Simulation summary

According to DFT (PBE), YLuTa2O8 (P2) has a lattice constant a of 5.120 Å, a lattice constant b of 5.566 Å, a lattice constant c of 5.302 Å, a density of 8.328 g/cm³, a mean distance to the nearest neighbour of 1.988 Å and a β of the conventional cell of 95.99 °.
According to DFT-LDA, HfZr4CN4 (R-3m) (uniaxial strain ∥ [0001]: +1.5%) has a lattice constant a of 3.198 Å, a lattice constant c of 39.94 Å, a density of 8.609 g/cm³, a mean distance to the nearest neighbour of 2.261 Å, a shortest distance from Hf to its first shell of neighbours of 2.239 Å and a longest distance from Hf to its first shell of neighbours of 2.239 Å.